{"compound": "Mg7Al22O40", "space_group": "Cm", "system": "neutral Mg vacancy, site 2a at 0.41 0 0.21, Mg-rich", "method": "r²SCAN", "energy of formation [eV]": 8.65}
{"compound": "In2GaAs3", "space_group": "I-4m2", "system": "neutral vacant gallium site (Va_Ga), gallium chemical potential at its upper limit", "method": "r2SCAN+rVV10", "remark": "ends as As on Ga's site beside a vacancy of As", "energy of formation [eV]": 3.27}
{"compound": "TlSe-type InGaTe2", "space_group": "I4/mcm", "system": "neutral vacant indium site (Va_In), indium chemical potential at its upper limit", "method": "r2SCAN+rVV10", "remark": "Another defect let the crystal relax to a form that is 18 meV per atom lower, so the crystal is unstable at 0 K, and these numbers are for the undistorted form", "energy of formation [eV]": 0.25}
{"compound": "Sr3Sn5S12", "space_group": "Ia-3d", "system": "neutral vacant tin site (Va_Sn), 16a position, fractional coordinates 0, 0, 0, tin-rich environment", "method": "r2SCAN+rVV10", "energy of formation [eV]": 1.81}
{"compound": "ThGe2", "space_group": "Cmcm", "system": "neutral vacant thorium site (Va_Th), thorium chemical potential at its upper limit", "method": "r²SCAN", "energy of formation [eV]": 4.38}
{"compound": "BaY2S4", "space_group": "Pnma", "system": "neutral Y vacancy, site 4c at 0.07 0.25 0.39, Y-rich", "method": "r2SCAN+rVV10", "energy of formation [eV]": 9.64}
{"compound": "Ba2Zn2B6O13", "space_group": "P-1", "system": "neutral vacant barium site (Va_Ba), under Ba-rich conditions, 2i site with fractional coordinates 0.08, 0.45, 0.34", "method": "r²SCAN", "energy of formation [eV]": 10.21}
{"compound": "LuBiO3", "space_group": "R3c", "system": "neutral O vacancy, O-rich", "method": "r²SCAN", "energy of formation [eV]": 4.73}
{"compound": "Na2ZrSe3", "space_group": "C2/m", "system": "neutral Na vacancy, site 2a at 0 0 0, Na-rich", "method": "r²SCAN", "energy of formation [eV]": 3.16}
{"compound": "Ba2AlSn2", "space_group": "C2/m", "system": "neutral vacant barium site (Va_Ba), under Ba-rich conditions, 4i site with fractional coordinates 0.09, 0, 0.41", "method": "r²SCAN", "energy of formation [eV]": 2.52}
{"compound": "Bi2WO6", "space_group": "Pca21", "system": "neutral O vacancy, site 4a at 0.24 0.5 0.78, O-rich", "method": "r²SCAN", "energy of formation [eV]": 3.85}
{"compound": "Na4B2O5", "space_group": "C2/c", "system": "neutral vacant sodium site (Va_Na), Wyckoff position 8f (0.13, 0.04, 0.42), in the Na-rich limit", "method": "r²SCAN", "energy of formation [eV]": 4.05}
{"compound": "Ti2Ge3Si", "space_group": "C222_1", "system": "neutral vacant silicon site (Va_Si), silicon chemical potential at its upper limit", "method": "r²SCAN", "energy of formation [eV]": 1.69}
{"compound": "TiRuP", "space_group": "P-62m", "system": "neutral vacant titanium site (Va_Ti), titanium chemical potential at its upper limit", "method": "r²SCAN", "energy of formation [eV]": 2.46}
{"compound": "Ba2InTaO6", "space_group": "Fm-3m", "system": "neutral O vacancy, O-rich", "method": "r²SCAN", "energy of formation [eV]": 5.25}
{"compound": "Sr2Bi2Ti2OF2", "space_group": "I4/mmm", "system": "neutral vacant oxygen site (Va_O), oxygen chemical potential at its upper limit", "method": "r²SCAN", "energy of formation [eV]": 5.90}
{"compound": "Sr3Cu2O5", "space_group": "Immm", "system": "neutral vacant oxygen site (Va_O), Wyckoff 4j, x = 0.5, y = 0, z = 0.1, oxygen-rich growth", "method": "r²SCAN", "energy of formation [eV]": 2.70}
{"compound": "CsCl-type IrGa", "space_group": "Pm-3m", "system": "neutral Ir vacancy, Ir-rich", "method": "r²SCAN", "energy of formation [eV]": -0.33}
{"compound": "Ba2WO5", "space_group": "Pnma", "system": "neutral vacant tungsten site (Va_W), tungsten chemical potential at its upper limit", "method": "r²SCAN", "energy of formation [eV]": 13.58}
{"compound": "chalcopyrite AgGaSe2", "system": "neutral vacant silver site (Va_Ag), silver chemical potential at its upper limit", "method": "r²SCAN", "energy of formation [eV]": 0.66}
{"compound": "CdSiAsP", "space_group": "I212121", "system": "neutral Si vacancy, Si-rich", "method": "r²SCAN", "remark": "ends as As on Si's site beside a vacancy of As", "energy of formation [eV]": 2.47}
{"compound": "ScFe6Ga6", "space_group": "Immm", "system": "neutral Fe vacancy, site 8k at 0.25 0.25 0.25, Fe-rich", "method": "r²SCAN", "energy of formation [eV]": 1.89}
{"compound": "SrRu2Ge2", "space_group": "I4/mmm", "system": "neutral vacant ruthenium site (Va_Ru), ruthenium chemical potential at its upper limit", "method": "r²SCAN", "energy of formation [eV]": 1.30}
{"compound": "Mo2C", "space_group": "P-31m", "system": "neutral vacant carbon site (Va_C), 2d (1/3, 2/3, z) with z = 0.5, C-rich chemical potentials", "method": "r²SCAN", "energy of formation [eV]": 0.59}